With hybrid DFT (HSE06), we obtain for interstitial carbon diffusion in hexagonal La2O3 (q=-2) (remark: this method missed its lab check) a migration barrier in the (0 0 1) plane of 2.02 eV.
With r2SCAN with HSE06 band edges, we obtain for a C(i) center in m-HfO2 (defect formation energy minimized over growth conditions) (remark: further charges may be stable) a formation energy with the Fermi level at midgap of 4.90 eV.
With DD-RSH-CAM, we obtain for an Al(Zn) center in CdZn2S3 (Cc, No. 9) (site 4a: 0.0 0.42 0.0) a donor level (+/0) above E_v of 3.43 eV and a donor level (+/0) below E_c of 0.03 eV.
With r2SCAN with HSE06 band edges, we obtain for a V(Zr) center in NaRhZrO4 (Imma, No. 74) a ZPL energy for hole capture by the -3 charge state of 1.94 eV, a structural relaxation energy after a defect of charge -3 captures a hole of 0.49 eV, a mean energy of the phonons coupled to hole capture by a centre of charge -3 of 54 meV, a lower bound on the Huang–Rhys factor S for hole capture in charge state -3 of 9.1, a classical barrier for nonradiative hole capture in charge state -3 of 1.06 eV and a luminescence band maximum for radiative capture of a hole by the defect with charge -3 of 1.45 eV.
Calculations on the KCdZn2(BO3)2F(11-20) surface (P-31c, No. 163) (outermost layer O, subsurface O, from the bulk band edges) with hybrid DFT (HSE06) yield an electron affinity χ of 3.0 eV.
With r2SCAN with HSE06 band edges, we obtain for O vacancy in ScO2 (C2/m) (site 4i at 0.4 0 0.55, in equilibrium with the phases into which the crystal would decompose) (remark: further charges may be stable) a formation energy with the Fermi level at midgap of 0.72 eV.
Calculations on Mg3MnCl8 (R-3m, No. 166) with hybrid DFT (HSE06) yield a calculated monolayer bandgap E_g of 5.54 eV.
With DD-RSH-CAM, we obtain for a V(As) center in Hg2(AsO4)F (C2/c, No. 15) an acceptor level (0/-) above E_v of 3.34 eV, an acceptor level (0/-) below E_c of 0.41 eV, a double acceptor level (-/2-) above E_v of 3.69 eV and a double acceptor level (-/2-) below E_c of 0.06 eV.
Calculations on Si on N's site in Mg4P6N12S (I-43m) with r2SCAN with HSE06 band edges yield an acceptor level (0/-) above E_v of 4.07 eV and an acceptor level (0/-) below E_c of 2.29 eV.
With r2SCAN with HSE06 band edges, we obtain for a Ta(Zr) center in SrZrF6 (Cmme, No. 67) a ZPL energy for hole capture by the 0 charge state of 6.69 eV, a structural relaxation energy after a defect of charge 0 captures a hole of 1.52 eV, a mean energy of the phonons coupled to hole capture by a centre of charge 0 of 64 meV, a lower bound on the Huang–Rhys factor S for hole capture in charge state 0 of 23.6, a classical barrier for nonradiative hole capture in charge state 0 of 4.41 eV and a luminescence band maximum for radiative capture of a hole by the defect with charge 0 of 5.17 eV.
Calculations on Si(Ga)–Si(Ga) in monoclinic Ga2O3 with DFT (r2SCAN) yield a binding energy E_b ((Si(Ga)-Si(Ga))^•• from Si(Ga)^• + Si(Ga)^•, positive if bound) of -0.30 eV.
Calculations on an O(i) center in Cd4OS3 (Pmn21, No. 31) with r2SCAN with HSE06 band edges yield a donor level (+/0) above E_v of 0.86 eV and a donor level (+/0) below E_c of 0.90 eV.
With r2SCAN with HSE06 band edges, we obtain for Zn on Ba's site in BaZn2(AsO4)2 (P21/c) a zero-phonon transition energy for electron capture by the q = +1 defect of 3.90 eV, an E_rel (e⁻ capture at q = +1) of 1.19 eV, an average vibrational quantum for electron capture by a centre of charge +1 of 60 meV, a lower bound on the electron–phonon coupling strength (Huang–Rhys S) for electron capture at defect charge +1 of 19.8, a classical ΔE_b for nonradiative electron capture at charge +1 of 1.54 eV and a peak emission energy E_em for electron capture at charge +1 (if radiative) of 2.71 eV.
Calculations on Se vacancy in Ba2OSe (Pmn21) with r2SCAN+rVV10 with HSE06 band edges (remark: further charges may be stable) yield a ZPL energy for hole capture by the +1 charge state of 1.47 eV, a structural relaxation energy after a defect of charge +1 captures a hole of 0.57 eV, a mean energy of the phonons coupled to hole capture by a centre of charge +1 of 25 meV, a lower bound on the Huang–Rhys factor S for hole capture in charge state +1 of 23.3, a classical barrier for nonradiative hole capture in charge state +1 of 0.35 eV and a luminescence band maximum for radiative capture of a hole by the defect with charge +1 of 0.90 eV.
Calculations on Ca on Mg's site in Ca2MgWO6 (P21/c) with hybrid DFT (HSE06) yield a double donor level (2+/+) below E_c of 4.19 eV, a donor level (+/0) above E_v of 0.77 eV and a donor level (+/0) below E_c of 4.08 eV.
With r2SCAN+rVV10, we obtain for the Ca2SnSe3(0001) surface (P-3m1, No. 164) (outermost layer a half-occupied layer of Sn, subsurface Se, from the bulk band edges) an electron affinity χ of 2.8 eV.